Simulation summary

| compound | space group | case | functional | result |
|---|---|---|---|---|
| HfZrO4 | P21 | Y on Hf's site | HSE06 | transition level ε(1+/1-) measured from the VBM 0.80 eV; transition level ε(1+/1-) measured down from the CBM 4.93 eV |
| CaB₂C₂ | I4/mcm | v_Ca center | HSE06 | transition level ε(0/1-) measured from the VBM 0.02 eV; transition level ε(0/1-) measured down from the CBM 0.97 eV; transition level ε(1-/2-) measured from the VBM 0.08 eV; transition level ε(1-/2-) measured down from the CBM 0.91 eV |